clean Mo(110) surface, band of the twist of CH2 bonded to C and three Mo (mixed with the antisymmetric deformation of CH3 bonded to C; rock of CH3 bonded to C; one mode per cell) at the reacting site before the step Et* → CH2=CH2* + H* (earlier: Et is adsorbed alone), lateral cell size 1.1 nm²
functional: r2SCAN+rVV10
proportion of the band due to the named motion: 61 %